Computed values

Task: estimate the hybrid DFT (HSE06) result for a substitutional Cd impurity at the Ga site (Cd$_{\mathrm{Ga}}$) in ordered Ga$_{0.125}$Al$_{0.875}$N in Cm (alloy with ordered site occupancies) (remark: a lower state may be missing; a further charge may be stable; not checked against measurements).
Answer: highest thermodynamically stable charge state 1 e and q$_{min}$ (lowest stable charge state) -1 e